{"compound": "an extra Y atom in organosilicate glass (SiCOH) with one methyl group to three Si", "system": "Fermi level at mid-gap", "method": "HSE06 on r2SCAN geometries", "remark": "not checked against measurements; the glass is a bond-switching model; a higher charge may be more stable", "energetically favored charge state [e]": 1}
{"compound": "(2×1)-reconstructed Ge(100) carrying one H on every dimer atom", "system": "etch step (*Ge)2(*GeH)GeF + F(g) → (*Ge)2GeF2 + *GeH• (F• breaking the Ge-Ge dimer bond), lateral cell area of 1.28 nm²", "method": "r2SCAN+rVV10", "d(Ge–F) of the new bond in the product [angstrom]": 1.75}
{"compound": "clean rhodium (111) surface", "system": "ordered monolayer of the thiol C2H6S (R-SH → RS* + ½ H2, R = ethyl), coverage 4.6 molecules nm⁻², 2 per surface cell", "method": "optB88-vdW on rev-vdW-DF2 geometries", "remark": "not checked against measurements; noisy by about 0.05 eV", "bare-surface work function Φ0 [eV]": 5.47}
{"compound": "antiferrodistortive STO", "system": "Hg on the Ti site (Hg_Ti), spin magnetic moments of 1 and 0 μB in charge states +1 and 0, respectively, metastable in charge state +1", "method": "DFT-r2SCAN", "remark": "one charge is never the lowest (negative U); depends on the cell's size; may include a distortion of the host itself; such energies were too low in their lab check", "classical (Franck-Condon) emission energy for radiative electron capture at charge +1 [eV]": 0.70, "vertical hole photoionization energy of the defect in charge state +1 [eV]": 1.61}
{"compound": "monoclinic HfO2", "space_group": "P21/c", "system": "Sc on Hf's site next to interstitial Cu, charge -1, spin 1/2, about C1 symmetry, nucleus: Sc with 7 O at 2.11 to 2.31 Å and 1 Cu at 2.58 Å, part of the defect, 2.58 Å from the atom with the most spin", "method": "r2SCAN on HSE06 geometries", "remark": "this charge is never the stable one", "atomic spin population (Voronoi partitioning) [electrons]": 0.007}
{"compound": "AlN(0001) slab with three F adatoms per four first-layer Al atoms", "system": "surface Al atom (bonded to F and 3 N; 1.7 Å below the adsorbate-free surface's top heavy atom) beside reacted SiH2Cl2 (split into ClH2Si (on Al and F) and Cl (on Al)), surface coverage 1.00 nm⁻²", "method": "r2SCAN ΔSCF on r2SCAN+rVV10 geometries", "remark": "its lab check passed, but had no case like this; the slab has an unscreened polarization field; other products may be lower", "screening component of the substrate-referenced aluminum 2p3/2 binding-energy shift [eV]": 0.42}
{"compound": "clean In0.5Ga0.5As(110) slab", "system": "surface Ga atom (bonded to 3 As, and to O of the adsorbate; 0.5 Å below the adsorbate-free surface's top heavy atom) beside intact adsorbed hexafluoroacetylacetone (enol), surface coverage 0.69 nm⁻²", "method": "PBEsol ΔSCF on r2SCAN+rVV10 geometries", "remark": "its lab check passed, but had no case like this; the alloy is an ordered stand-in", "Ga 2p3/2 relative binding energy (substrate line set to zero) [eV]": -0.19}
{"compound": "molybdenum", "space_group": "Im-3m", "system": "substitutional-interstitial Cu-C pair (Cu on the Mo site), cell with 108 lattice sites, defect–defect distance 1.89 Å, 4 bridging host atoms, C 5-fold coordinated to Mo", "method": "RPBE on rescaled r2SCAN geometries", "remark": "not checked against measurements; the interaction reaches far, so further shells and periodic images may matter", "binding energy of the complex (positive if association is favoured) [eV]": 0.629}